First-principles data

| crystal | space group | method | remark | result | experiment |
|---|---|---|---|---|---|
| monoclinic GeO8Si3 | P2/m, no. 10 | MACE-MPA-0+D3(BJ) (machine-learned potential) | - | Hill-averaged shear modulus G_H 189.0 GPa; Hill Young's modulus E_H 461.4 GPa; VRH Poisson's ratio 0.221; longitudinal wave speed c_L in a polycrystal 10.57 km s⁻¹; isotropic aggregate V_S 6.327 km s⁻¹; Debye temperature from elastic wave velocities 1027 K | - |
| triclinic NiO2Zn | P1, no. 1 | CHGNet 0.3.0 (machine-learned potential) | doubtful: it relaxed to a cell whose proportions differ from the given one's by over 8% | Hill-averaged shear modulus G_H 23.56 GPa; Hill Young's modulus E_H 65.66 GPa; frequency of the highest optical mode at Γ in the computed cell 466.1 1/cm; VRH Poisson's ratio 0.393; longitudinal wave speed c_L in a polycrystal 4.888 km s⁻¹; isotropic aggregate V_S 2.050 km s⁻¹ | - |
| monoclinic C4CrMoW2 | Cm, no. 8 | PET-OMat-S (machine-learned potential) | - | Hill-averaged shear modulus G_H 239.5 GPa; Hill Young's modulus E_H 583.3 GPa; frequency of the highest optical mode at Γ in the computed cell 772.4 1/cm; energy relative to the Pmm2 ordering with 44% unlike pairs -1.463 meV per atom; VRH Poisson's ratio 0.218; longitudinal wave speed c_L in a polycrystal 7.538 km s⁻¹ | - |
| trigonal AlAs3Ga2 | P3m1, no. 156 | PBEsol | - | Hill-averaged shear modulus G_H 42.08 GPa; Hill Young's modulus E_H 105.3 GPa; C11 134.8 GPa; C12 43.29 GPa; C13 34.32 GPa | - |
| tetragonal MgSe2Zn | P4/mmm, no. 123 | PBEsol | - | Hill-averaged shear modulus G_H 44.46 GPa; Hill Young's modulus E_H 110.5 GPa; C11 132.1 GPa; C12 48.30 GPa; C13 36.88 GPa; C33 135.5 GPa | - |
| orthorhombic FeMnNi5Ru | Pmm2, no. 25 | PET-OMat-S (machine-learned potential) | - | Hill-averaged shear modulus G_H 92.25 GPa; Hill Young's modulus E_H 234.6 GPa; VRH Poisson's ratio 0.271; longitudinal wave speed c_L in a polycrystal 5.680 km s⁻¹; isotropic aggregate V_S 3.182 km s⁻¹; Debye temperature from elastic wave velocities 467.0 K | - |
| cubic Fe3In | Pm-3m, no. 221 | PET-OMat-S (machine-learned potential) | - | Hill-averaged shear modulus G_H 53.70 GPa; Hill Young's modulus E_H 140.8 GPa; C11 152.4 GPa; C12 109.6 GPa; C44 97.59 GPa; VRH Poisson's ratio 0.311 | - |
| Pt5RuGe2Si | Pm | MACE-MPA-0 (machine-learned potential) | - | Hill-averaged shear modulus G_H 35.48 GPa; Hill Young's modulus E_H 99.62 GPa; VRH Poisson's ratio 0.404; longitudinal wave speed c_L in a polycrystal 3.814 km s⁻¹; isotropic aggregate V_S 1.531 km s⁻¹; Debye temperature from elastic wave velocities 208.3 K | - |
| tetragonal Ba2O6SnZr | P4/mmm, no. 123 | SevenNet-0 (machine-learned potential) | - | Hill-averaged shear modulus G_H 85.18 GPa; Hill Young's modulus E_H 213.7 GPa; C11 265.1 GPa; C12 80.23 GPa; C13 85.77 GPa; C33 273.1 GPa | - |
| rhombohedral Ga2SeTe | R3m, no. 160 | PET-MAD-S 1.6+D3(BJ) (machine-learned potential) | - | Hill-averaged shear modulus G_H 18.46 GPa; Hill Young's modulus E_H 45.55 GPa; C11 85.05 GPa; C12 20.95 GPa; C13 9.86 GPa; C33 33.97 GPa | - |
| orthorhombic Al6Co2NiRu3 | Cmmm, no. 65 | PET-OMat-S (machine-learned potential) | - | Hill-averaged shear modulus G_H 98.53 GPa; Hill Young's modulus E_H 249.3 GPa; VRH Poisson's ratio 0.265; longitudinal wave speed c_L in a polycrystal 6.651 km s⁻¹; isotropic aggregate V_S 3.760 km s⁻¹; Debye temperature from elastic wave velocities 533.1 K | - |
| trigonal Te | P3121, no. 152 | RPBE | - | Hill-averaged shear modulus G_H 11.38 GPa; Hill Young's modulus E_H 28.57 GPa; C11 26.05 GPa; C12 8.79 GPa; C13 18.16 GPa | shear modulus = 16.7 GPa (A8), Young's modulus = 41.2 GPa (291 K), C11 = 33 GPa (single crystal), C12 = 9 GPa (single crystal, 293 K, ultrasonic), C13 = 24.9 GPa (trigonal, single crystal, constant electric field) |
| orthorhombic Ge2O8SiSn | Cmmm, no. 65 | MACE-MPA-0+D3(BJ) (machine-learned potential) | - | Hill-averaged shear modulus G_H 133.5 GPa; Hill Young's modulus E_H 334.5 GPa; VRH Poisson's ratio 0.253; longitudinal wave speed c_L in a polycrystal 8.238 km s⁻¹; isotropic aggregate V_S 4.739 km s⁻¹; Debye temperature from elastic wave velocities 732.7 K | - |
| cubic BiCo2Ti | Fm-3m, no. 225 | r2SCAN | doubtful: the cell is unstable against strain in DFT | Hill-averaged shear modulus G_H 55.92 GPa; Hill Young's modulus E_H 147.8 GPa; C11 191.8 GPa; C12 111.5 GPa; C44 69.79 GPa; VRH Poisson's ratio 0.322 | - |
| orthorhombic GeHfO4 | Cmmm, no. 65 | MACE-MPA-0 (machine-learned potential) | - | Hill-averaged shear modulus G_H 104.3 GPa; Hill Young's modulus E_H 265.4 GPa; VRH Poisson's ratio 0.273; longitudinal wave speed c_L in a polycrystal 6.545 km s⁻¹; isotropic aggregate V_S 3.659 km s⁻¹; Debye temperature from elastic wave velocities 542.0 K | - |
| trigonal I2V | P-3m1, no. 164 | PET-OMat-S+D3(BJ) (machine-learned potential) | - | Hill-averaged shear modulus G_H 14.96 GPa; Hill Young's modulus E_H 36.96 GPa; C11 66.13 GPa; C12 15.61 GPa; C13 10.25 GPa; C33 26.54 GPa | - |
| zinc-blende GaAs | F-43m | LDA | - | Hill-averaged shear modulus G_H 45.86 GPa; Hill Young's modulus E_H 113.8 GPa; total energy per atom referenced to the wurtzite (B4) structure -12.83 meV per atom | shear modulus = 46.6 GPa, Young's modulus = 119 GPa (single crystal) |
| monoclinic As3Sb | Pm, no. 6 | PET-OMat-S (machine-learned potential) | - | Hill-averaged shear modulus G_H 27.60 GPa; Hill Young's modulus E_H 67.67 GPa; VRH Poisson's ratio 0.226; longitudinal wave speed c_L in a polycrystal 3.662 km s⁻¹; isotropic aggregate V_S 2.179 km s⁻¹; Debye temperature from elastic wave velocities 246.5 K | - |
| rhombohedral La2Se3 | R-3m, no. 166 | PET-OMat-S+D3(BJ) (machine-learned potential) | - | Hill-averaged shear modulus G_H 13.16 GPa; Hill Young's modulus E_H 34.66 GPa; C11 66.81 GPa; C12 25.64 GPa; C13 21.71 GPa; C33 32.56 GPa | - |
| trigonal Al4SSe3 | P3m1, no. 156 | PET-OMAD-S+D3(BJ) (machine-learned potential) | - | Hill-averaged shear modulus G_H 22.91 GPa; Hill Young's modulus E_H 57.36 GPa; C11 96.99 GPa; C12 30.73 GPa; C13 15.08 GPa; C33 52.21 GPa | - |
| monoclinic Cu2GeSe3 | Cm, no. 8 | SevenNet-l3i5 (machine-learned potential) | - | Hill-averaged shear modulus G_H 15.18 GPa; Hill Young's modulus E_H 41.78 GPa; frequency of the highest optical mode at Γ in the computed cell 243.0 1/cm; energy per atom referenced to the Cc atomic arrangement 44.30 meV per atom; VRH Poisson's ratio 0.377; longitudinal wave speed c_L in a polycrystal 3.770 km s⁻¹ | Cu2GeSe3 (high-temperature cubic, F-43m): longitudinal speed of sound = 4.02 km/s (polycrystal, ultrasonic) |
| RuNb3O8 | Immm | MACE-MPA-0 (machine-learned potential) | - | Hill-averaged shear modulus G_H 72.59 GPa; Hill Young's modulus E_H 196.4 GPa; VRH Poisson's ratio 0.353; longitudinal wave speed c_L in a polycrystal 7.360 km s⁻¹; isotropic aggregate V_S 3.508 km s⁻¹; Debye temperature from elastic wave velocities 514.4 K | - |
| monoclinic HfN3TiZr | C2/m, no. 12 | PET-OMat-S (machine-learned potential) | - | Hill-averaged shear modulus G_H 134.9 GPa; Hill Young's modulus E_H 340.1 GPa; VRH Poisson's ratio 0.260; longitudinal wave speed c_L in a polycrystal 6.844 km s⁻¹; isotropic aggregate V_S 3.896 km s⁻¹; Debye temperature from elastic wave velocities 576.3 K | - |
| Hf3MoSi4 | Pm | PET-OMat-S (machine-learned potential) | - | Hill-averaged shear modulus G_H 93.07 GPa; Hill Young's modulus E_H 234.0 GPa | - |